## CoRuSi (Pnma)
r²SCAN results
modulus of elasticity in shear: 69.7 GPa
tensile modulus: 190 GPa
Poisson's ratio (μ): 0.36
ρ_calc: 8.70 g cm⁻³
bulk modulus: 229 GPa
universal anisotropy index A^U: 3.1

## GaMg2Zn (P4/mmm)
r²SCAN results
modulus of elasticity in shear: 13.8 GPa
tensile modulus: 38.2 GPa
Poisson's ratio (μ): 0.38
ρ_calc: 4.24 g cm⁻³
bulk modulus: 55.2 GPa
universal anisotropy index A^U: 22

## Co3Ta4 (P6/mmm)
r²SCAN results
modulus of elasticity in shear: 114 GPa
tensile modulus: 291 GPa
Poisson's ratio (μ): 0.28
ρ_calc: 14.6 g cm⁻³
bulk modulus: 216 GPa
universal anisotropy index A^U: 0.37

## C3H11ClNOP (P-1)
r2SCAN+rVV10 results
modulus of elasticity in shear: 5.8 GPa
tensile modulus: 15.6 GPa
Poisson's ratio (μ): 0.33
ρ_calc: 1.37 g cm⁻³
bulk modulus: 14.6 GPa
universal anisotropy index A^U: 1.3